Calculated properties

- Si(100)-(2×1):H, one H per surface dimer atom, reaction Si-H* + SiMe3Cl → Si-SiMe3* + HCl (ligand exchange on a hydrogen-ended surface), slab model with a 1.18 nm² lateral cell: transition-state theory on HSE06-D3(BJ)//r2SCAN+rVV10 (remark: not checked against measurements) log10 of the rate of crossing the barrier in s⁻¹ (from the gas at 1 Torr, per free site, 100 °C) -18.0, log10 of the rate of crossing the barrier in s⁻¹ (from the gas at 1 Torr, per free site, 200 °C) -13.9, log10 of the rate of crossing the barrier in s⁻¹ (from the gas at 1 Torr, per free site, 300 °C) -11.3, log10 of the rate of crossing the barrier in s⁻¹ (from the gas at 1 Torr, per free site, 400 °C) -9.4, log10 of the rate constant of crossing the barrier in s⁻¹ (from the adsorbed state, 100 °C) -11.8, log10 of the rate constant of crossing the barrier in s⁻¹ (from the adsorbed state, 200 °C) -6.7